Simulation summary

## O vacancy with added 2 H near the interface of amorphous SiO₂ on amorphous InGaZnO₄ (model 2), 5.7 Å into the amorphous SiO2 from interface 2
r2SCAN results
remark: one site in one model; includes a wider rearrangement of the stack; not checked against measurements
binding energy of 2 H atoms relative to separate interstitials 5.0 Å into amorphous SiO₂ (positive if bound), Fermi level at the amorphous InGaZnO₄ conduction-band edge: 0.36 eV